{"formula": "Ga4Al3InAs6Sb2", "sg": "Cm", "xc": "HSE", "enthalpy of formation [eV atom⁻¹]": -0.42}
{"formula": "MgHg5Te6", "sg": "P3m1", "xc": "LAK", "remark": "doubtful: it includes the strain energy of another functional's geometry", "enthalpy of formation [eV atom⁻¹]": -0.16}
{"formula": "VPbGe", "sg": "P3_112", "xc": "WC", "remark": "doubtful: it includes the strain energy of another functional's geometry", "enthalpy of formation [eV atom⁻¹]": 0.25}
{"formula": "Pb3SnS2Se2", "sg": "Pmm2", "xc": "MS2", "remark": "doubtful: it includes the strain energy of another functional's geometry", "enthalpy of formation [eV atom⁻¹]": -0.48}
{"formula": "HfMoSi", "sg": "P-62m", "xc": "GGA-PBEsol", "enthalpy of formation [eV atom⁻¹]": -0.68}
{"formula": "KBrF6", "sg": "R-3m", "xc": "LDA", "remark": "doubtful: it includes the strain energy of another functional's geometry", "enthalpy of formation [eV atom⁻¹]": -1.79}
{"formula": "Ca3Ga", "sg": "P4/mmm", "xc": "HSE", "enthalpy of formation [eV atom⁻¹]": -0.23}
{"formula": "HfTaGe", "sg": "I4/mmm", "xc": "HSE", "enthalpy of formation [eV atom⁻¹]": -0.67}